DFT results

- SnO2 [P42/nmc]: GW (G0W0 from PBE) calculated band gap 1.95 eV; vs experimental value: SnO2 (rutile, P42/mnm): band gap 3.5 eV
- ZnMgBa4As4 [#23], -2.25% biaxial strain in (001), no Poisson relaxation: HSE06@PBE (remark: doubtful: the step to a band edge, which was taken from another method's bands, may not hold here) calculated band gap 1.26 eV
- ZrHfSi2O8 [#6]: DFT-r2SCAN calculated band gap 4.78 eV
- NbTaLiRbO6 [#160]: PW91 calculated band gap 2.46 eV